DFT results

r2SCAN molecular dynamics gives the recoil ejection of AlCl from the surface of initially bare Al(111), then modified (added Cl: 3.6 per nm²) (kick along the outward normal to the group fragment of 1 Al and 1 Cl as a whole, which has 2 Al-Al and 2 Al-Cl bonds to the surface and whose Al lies 1.65 Å below the highest atom, 0.83 nm² cell at 0 K) (remark: this method missed its lab check on differences between elements' cohesive energies; the threshold for a recoil of one of its atoms alone could be quite different) a threshold recoil energy (at which the Al leaves as AlCl3) of 2.23 eV. r2SCAN molecular dynamics gives the recoil ejection of Hf from the surface of initially bare monoclinic HfO2(-111), then modified (O replaced by 2 Cl: 3.1 per nm²) (kick along the outward normal to the Hf atom, which has 5 Hf-O and 1 Hf-Cl bonds to the surface and lies 2.63 Å below the highest atom, 1.31 nm² cell at 0 K) (remark: not checked against measurements; may be off, as the trajectory didn't conserve energy well; it probably has to squeeze past another atom) a threshold recoil energy (at which the Hf leaves as HfO2) of 22.0 eV. r2SCAN molecular dynamics predicts that the recoil ejection of Si from the surface of initially bare β-Si3N4(10-10), then modified (2 N replaced by 3 O: 6.0 per nm²) (kick along the outward normal to the Si atom, which has 4 Si-O bonds to the surface and lies 2.42 Å below the highest atom, 1.32 nm² cell at 0 K) (remark: not checked against measurements; it probably has to squeeze past another atom) has a threshold recoil energy of 25.5 eV and a ratio of the threshold recoil energy to the frozen-atom removal energy of 1.23. r2SCAN molecular dynamics gives the recoil ejection of SiI from the surface of (2×1)-reconstructed Si(100) surface with one H per dimer atom, of which 3.4 per nm² are then replaced with I (kick along the outward normal to the group SiI as a whole, which has 3 Si-Si bonds to the surface and whose Si lies 2.27 Å below the highest atom, 1.18 nm² cell at 0 K) (remark: this method missed its lab check on differences between elements' cohesive energies; a weaker kick already tears the group apart; the threshold for a recoil of one of its atoms alone could be quite different) a threshold recoil energy (at which the Si leaves as Si) of 30.4 eV.